A neutral Ag monovacancy in Mg9AgIn2 [P4/mmm] (48-site supercell) was studied in HSE06, where its DOS within ~0.4 eV of E_F equals 0.363 states/eV per atom.

Within HSE06, Co6Ni7Cu [P3m1] (remark: doubtful: the cell isn't fully relaxed) is found to have a DOS within ~0.4 eV of E_F of 0.402 states/eV per atom, a spin polarisation near the Fermi level of -44.54 % and a maximum site-projected spin moment of 2.141 μB.

Cu6BiSbTe8 [Amm2] was studied in r2SCAN, where its DOS within ~0.4 eV of E_F equals 0.445 states/eV per atom and its mixing enthalpy with respect to I-42m Cu3BiTe4 and I-42m Cu3SbTe4 equals 0.679 meV per atom.

Within PBEsol, a neutral C vacancy in Ta5VCN5 [P3m1] (48-atom cell) is found to have a DOS within ~0.4 eV of E_F of 0.250 states/eV per atom.